* FeGa2Cl6 (space group C2/c), 57Fe Mössbauer spectrum: r2SCAN+rVV10 δ(Fe) relative to α-Fe 0.95 mm/s, Fe Mössbauer ΔEQ 2.12 mm/s, electric field gradient (EFG) Vzz at iron nuclei 12.6 ×10²¹ V/m², ηQ(Fe) 0.29, Fe spin moment within the atomic sphere 3.47 Bohr magnetons
* FeSi (space group Pm-3m), Mössbauer signal from 57Fe nuclei: r²SCAN δ(Fe) relative to α-Fe 0.20 mm/s, Fe Mössbauer ΔEQ 0.00 mm/s